Q: What does HSE06+D3 give for ZrSnSSe3 in P3m1 (at 1.5 GPa)?
A: The theoretical smallest direct gap is 1.652 eV.

Q: What does GGA-PBEsol give for LaLuNb2O8 in I-4?
A: The static dielectric constant is 21.2.

Task: estimate the HISS result for CrMnB2 in #38 (in the WCrB2 lattice).
Answer: density of states within about 0.2 eV of the Fermi level 0.166 states/eV per atom and largest spin moment on one atom 3.758 μB

Task: estimate the HSE result for Ca2Zn3Se3TeS in Cm.
Answer: theoretical band gap 2.07 eV